Simulation summary

We ran r2SCAN meta-GGA on intermetallic RuIr$_{3}$ (space group I4/mmm, No. 139) and found that its interband ε2 (0.5 eV) is 48, its interband ε2 (0.75 eV) is 51, its interband ε2 (1 eV) is 48, its interband ε2 (1.25 eV) is 43, its interband ε2 (1.5 eV) is 40 and its interband ε2 (2 eV) is 38.
We ran r2SCAN meta-GGA on the nickel iridium boride NiIr$_{3}$B$_{3}$ (space group R-3, No. 148) and found that its elastic constant (C11) is 383 GPa, its elastic constant (C12) is 242 GPa, its elastic constant (C13) is 195 GPa, its elastic constant (C33) is 316 GPa, its elastic constant (C44) is 104 GPa and its elastic constant (C14) is 6.3 GPa.
When the lanthanum cobalt carbide LaCoC$_{2}$ (space group Amm2, No. 38) is calculated with r2SCAN meta-GGA, the elastic constant (C44) is 125 GPa, the elastic constant (C55) is 67.1 GPa and the elastic constant (C66) is 66.9 GPa.
When the scandium zirconium boride Sc$_{3}$ZrB$_{8}$ (space group P6/mmm, No. 191) is calculated with r2SCAN meta-GGA, the width of hyperbolic range is 0.00 eV and the mean interband ε2 from 800 to 2500 nm is 16.
When intermetallic VRuIr (space group Cmcm, No. 63) is calculated with r2SCAN meta-GGA, the mean Bader charge (V) is 1.18 e, the mean Bader charge (Ru) is -0.28 e and the mean Bader charge (Ir) is -0.90 e.
We ran r2SCAN+rVV10 on C$_{12}$H$_{16}$N$_{2}$ (space group P2$_{1}$/c, No. 14) and found that its distance to the next valence band is 0.00 eV.
When Sr3Al2SnGe (space group Imm2) is calculated with r2SCAN meta-GGA, the shear modulus is 30.3 GPa, the Young's modulus is 73.1 GPa, the Poisson ratio is 0.21, the density is 4.00 g/cm³, the hydrostatic bulk modulus is 41.0 GPa and the universal anisotropy index is 0.17.
When intermetallic Mg$_{2}$PdAu (space group Fm-3m, No. 225) is calculated with r2SCAN meta-GGA, the electrons per atom (filled shells, Pd 4d) is 9.7, the band centre from the Fermi level (filled shells, Pd 4d) is -2.97 eV, the electrons per atom (filled shells, Au 5d) is 9.8 and the band centre from the Fermi level (filled shells, Au 5d) is -5.23 eV.
When the bismuth manganese iron oxide Bi$_{2}$MnFeO$_{6}$ (space group P1, No. 1) is calculated with HSE06 hybrid DFT, the theoretical least direct gap is 2.86 eV and the theoretical band gap with spin-orbit coupling is 2.70 eV.
We ran r2SCAN+rVV10 on the cesium silver mercury selenide CsAgHgSe$_{2}$ (space group Cmme, No. 67) and found that its theoretical band gap is 1.41 eV.
We ran HSE06 with spin–orbit coupling on Cu$_{2}$GeS$_{3}$ (space group Imm2, No. 44) and found that its hole mass in the heaviest direction is 43 m_e, its hole density of states mass is 1.4 m_e and its effective density of valence states at 300 K is 4.3e+19 per cm³.
When NaAgC$_{2}$N$_{2}$ (space group C2/c, No. 15) is calculated with r2SCAN meta-GGA, the field gradient Vzz (Na) is 0.35 ×10²¹ V/m², the field gradient's asymmetry (Na) is 0.33, the quadrupole coupling size (Na) is 0.875 MHz, the highest NQR line (Na) is 0.445 MHz, the field gradient Vzz (Ag) is -35.0 ×10²¹ V/m² and the field gradient's asymmetry (Ag) is 0.01.
When the cesium silver europium chloride Cs$_{2}$AgEuCl$_{6}$ (space group Fm-3m, No. 225) is calculated with HSE06 hybrid DFT, the theoretical band gap is 1.12 eV.
When intermetallic Y$_{2}$NiGa (space group P2$_{1}$/m, No. 11) is calculated with r2SCAN meta-GGA, the interband ε2 (3 eV) is 8.3 and the interband ε2 (5 eV) is 6.2.
We ran r2SCAN+rVV10 on the 119Sn Mössbauer effect in SnRbSeS$_{2}$ (space group P-1, No. 2) and found that its isomer shift against CaSnO3 or SnO2 (Sn) is 1.27 mm/s, its quadrupole splitting (Sn) is 0.53 mm/s, its field gradient Vzz (Sn) is -6.04 ×10²¹ V/m² and its field gradient's asymmetry (Sn) is 0.61.
When the calcium nickel rhodium oxide Ca$_{2}$NiRhO$_{6}$ (space group C2/m, No. 12) is calculated with r2SCAN+U, the elastic constant (C11) is 244 GPa, the elastic constant (C12) is 89.7 GPa, the elastic constant (C13) is 126 GPa, the elastic constant (C22) is 232 GPa, the elastic constant (C23) is 105 GPa and the elastic constant (C33) is 248 GPa.
When BaMg10Al2 (space group Fmmm) is calculated with r2SCAN meta-GGA, the states at the Fermi level is 0.40 per eV per atom.
When RbGaSe$_{2}$O$_{8}$ (space group C2/m, No. 12) is calculated with r2SCAN meta-GGA, the electrons per atom (filled shells, Rb 4p) is 6.0, the band centre from the valence band top (filled shells, Rb 4p) is -7.68 eV, the electrons per atom (filled shells, Ga 4s) is 0.5, the band centre from the valence band top (filled shells, Ga 4s) is -7.24 eV, the electrons per atom (filled shells, Ga 4p) is 0.8 and the band centre from the valence band top (filled shells, Ga 4p) is -5.30 eV.
When C$_{14}$H$_{10}$Au$_{2}$CuN$_{6}$ (space group P2$_{1}$/c, No. 14) is calculated with r2SCAN+rVV10, the field gradient Vzz (Cu) is -13.4 ×10²¹ V/m², the field gradient's asymmetry (Cu) is 0.29, the quadrupole coupling size (Cu) is 71.2 MHz and the highest NQR line (Cu) is 36.1 MHz.
When CdBeSi$_{2}$P$_{4}$ (space group I-4, No. 82) is calculated with r2SCAN meta-GGA, the elastic constant (C16) is 1.1 GPa.
We ran r2SCAN meta-GGA on intermetallic MgInSn$_{4}$ (space group P2$_{1}$/c, No. 14) and found that its mean Bader charge (Mg) is 1.42 e, its mean Bader charge (In) is -0.19 e and its mean Bader charge (Sn) is -0.31 e.
We ran r2SCAN+rVV10 on WPbO$_{4}$I (space group C2/m, No. 12) and found that its energy above hull is 124 meV/atom, its cohesive energy is 5.16 eV/atom, its density is 6.56 g/cm³ and its formation energy with spin-orbit coupling is -1.627 eV/atom.
When the manganese tantalum oxide Mn$_{6}$TaO$_{12}$ (space group R-3, No. 148) is calculated with HSE06 hybrid DFT, the theoretical gap of one spin is 5.14 eV.
When KLiSO4 (space group Pna21) is calculated with r2SCAN meta-GGA, the mean electron mass is 0.61 m_e.